Computed values

With PBE0-D3(BJ), we obtain for the gas-phase reaction Mo(CO)5(py) → Mo(CO)4(py) + CO (py: pyridine) (remark: this method missed its lab check) a BDE_298 of 159.7 kJ mol⁻¹ and an entropy of reaction, ΔS_rxn (T = 298 K, P = 1 bar) of 171 J/(mol K). With r2SCAN-D4//PBE0-D3(BJ), we obtain for the gas-phase reaction IrF → Ir + F (remark: not checked against measurements; spin-orbit coupling is treated only roughly) a BDE_298 of 398.6 kJ mol⁻¹. Calculations on the gas-phase reaction HfCl4(PH3) → HfCl4 + PH3 with ωB97M(2)//PBE0-D3(BJ) (remark: not checked against measurements) yield a BDE_298 of 41.5 kJ mol⁻¹. With PBE0-D3(BJ), we obtain for the gas-phase reaction La(NHMe)3 → La(NHMe)2 + NHMe (remark: not checked against measurements) a BDE_298 of 343.2 kJ mol⁻¹ and an entropy of reaction, ΔS_rxn (T = 298 K, P = 1 bar) of 179 J/(mol K). Calculations on the gas-phase reaction Hf(SiMe3)Cl3 → HfCl3 + SiMe3 with ωB97M-V//PBE0-D3(BJ) in PySCF (remark: not checked against measurements) yield a BDE_298 of 253.2 kJ mol⁻¹. Calculations on the gas-phase reaction MoOBr4 → MoOBr3 + Br with r2SCAN-D4//PBE0-D3(BJ) yield a BDE_298 of 159.5 kJ mol⁻¹. With ωB97M-V//PBE0-D3(BJ), we obtain for the gas-phase reaction GeMe3I → GeMe2I + Me a BDE_298 of 327.4 kJ mol⁻¹, a reaction Gibbs free energy at 298 K and 1 bar of 276 kJ mol⁻¹, a reaction Gibbs free energy at 500 K and 1 bar of 241 kJ mol⁻¹ and a reaction Gibbs free energy at 700 K and 1 bar of 206 kJ mol⁻¹. Calculations on the gas-phase reaction Ni(CO)3(SMe2) → Ni(CO)2(SMe2) + CO with PBE0-D3(BJ) (remark: this method missed its lab check) yield a BDE_298 of 110.4 kJ mol⁻¹ and an entropy of reaction, ΔS_rxn (T = 298 K, P = 1 bar) of 151 J/(mol K). Calculations on the gas-phase reaction Si(NMe2)3(Me-amd) → Si(NMe2)2(Me-amd) + NMe2 (Me-amd: N,N'-dimethylacetamidinato) with PBE0-D3(BJ) (remark: not checked against measurements) yield a BDE_298 of 335.9 kJ mol⁻¹ and an entropy of reaction, ΔS_rxn (T = 298 K, P = 1 bar) of 210 J/(mol K). With PBE0-D3(BJ), we obtain for the gas-phase reaction InBr3(PH3) → InBr3 + PH3 (remark: this method missed its lab check) a BDE_298 of 65.2 kJ mol⁻¹ and an entropy of reaction, ΔS_rxn (T = 298 K, P = 1 bar) of 132 J/(mol K). With CCSD(T)//PBE0-D3(BJ), we obtain for the gas-phase reaction Zr(CF3)(OMe)3 → Zr(CF3)(OMe)2 + OMe (remark: not checked against measurements; a species has a lower, rearranged form) a BDE_298 of 484.0 kJ mol⁻¹. Calculations on the gas-phase reaction YCl2 → YCl + Cl with CCSD(T)//PBE0-D3(BJ) (remark: not checked against measurements) yield a BDE_298 of 461.0 kJ mol⁻¹.